Calculated properties

When an In atom (bonded to 5 O; 2.44 Å from the defect) at an O vacancy holding one H (charge +1; as H on metal; the missing O was bonded to 2 In and 1 Ga; nearest metals Ga at 1.8 Å, In at 2.3 Å, In at 2.4 Å, Ga at 3.3 Å and In at 3.4 Å) in amorphous InGaZnO4 of low density (5.24 g/cm³) is calculated with r2SCAN meta-GGA (remark: such values missed their lab check, which had only other elements; a learned potential made the glass), the ¹¹⁵In C_Q is 286 MHz and the η (EFG) is 0.31.